Computed values

trigonal Na₆OTe₂(10-10) in P-3m1, #164, 5.9 Å film; r²SCAN+D4; surface energy 0.49 J/m2
orthorhombic InTeS(001) in Cmcm, #63, 14.2 Å film; HSE12s+SOC (remark: doubtful: it includes the strain energy of another functional's geometry); surface energy 0.17 J/m2